{"compound": "TiMo2TaSi4", "space_group": "Pmm2", "system": "+1.5% uniaxial strain along [010]", "method": "PET-OMAD-S (machine-learned potential)", "mean atomic volume [Å3/atom]": 14.7}
{"compound": "BeCdSi₂As₄", "space_group": "I4̄", "method": "PBEsol", "remark": "without LO-TO splitting", "highest optical phonon frequency at Γ [1/cm]": 479}
{"compound": "KNa₅H₄F₂", "space_group": "Cm", "method": "r2SCAN+D3(BJ)", "⟨ε∞⟩": 2.474, "static refractive index n(0) averaged over directions": 1.573}
{"compound": "Sc4S2TeSeH4", "space_group": "C2/m", "method": "DD-r2SCANH", "theoretical Eg [eV]": 1.69}
{"compound": "Nb2CSeTe", "space_group": "Cm", "method": "r2SCAN+D3(BJ)", "DOS near EF (about ±0.4 eV) [states/eV per atom]": 0.236, "highest Γ-point phonon frequency of the simulation cell [1/cm]": 593.0}
{"compound": "Ca₃GaN₃", "space_group": "P4/mmm", "method": "HSE06", "lowest ω_opt(Γ) (< 0 if imaginary) [1/cm]": 111.5}
{"compound": "Ta₂WCN₂", "space_group": "Pm", "method": "r2SCAN", "λep": 0.150, "electron mean free path λ (300 K) [nm]": 22.43}
{"compound": "K2TiCl6", "space_group": "P-3m1", "method": "r2SCAN", "E_form [eV atom⁻¹]": -2.07, "lab value": "K2TiCl6 (Fm-3m): formation enthalpy -1747 kJ/mol"}
{"compound": "Na2PbI4", "space_group": "Cmmm", "method": "PET-OMAD-S (machine-learned potential)", "mean atomic volume [Å3/atom]": 37.8}
{"compound": "K₂InBiCl₆", "space_group": "R3", "system": "+3.38% shear strain between [11-20] and [0001]", "method": "PBEsol", "elastic strain energy [meV atom⁻¹]": 0.893, "shearing stress [GPa]": 0.254}
{"compound": "CaAl₂SnO₆", "space_group": "R3", "method": "r2SCAN", "bulk elastic modulus [GPa]": 176}
{"compound": "Zn₃PI₃", "space_group": "Pm", "method": "r2SCAN", "a-axis lattice constant [angstrom]": 6.915, "b-axis lattice constant [angstrom]": 4.139, "c-axis length [angstrom]": 7.347, "density ρ [g/cm3]": 4.800, "average nearest-neighbor distance [angstrom]": 2.472, "β angle of the conventional unit cell [degrees]": 90.12, "lab value": "Zn3PI3 (disordered defect zincblende, F-43m): density 4.87 g/cm³"}
{"compound": "LiMgLaPd₂", "space_group": "I4̄m2", "method": "PBEsol", "remark": "without LO-TO splitting", "highest optical phonon frequency at Γ [1/cm]": 389}
{"compound": "Au₉CdIn₂", "space_group": "P3̄m1", "method": "HSE06", "lowest ω_opt(Γ) (< 0 if imaginary) [1/cm]": 34.41}
{"compound": "Na₂BiOF₅", "space_group": "I4mm", "method": "LDA", "remark": "doubtful", "directional harmonic mean hole mass ⟨1/mh*⟩⁻¹ [mₑ]": 3.240}
{"compound": "TiTaPtAl₅", "space_group": "P4/mmm", "method": "optB88-vdW", "theoretical Eg [eV]": 0.00}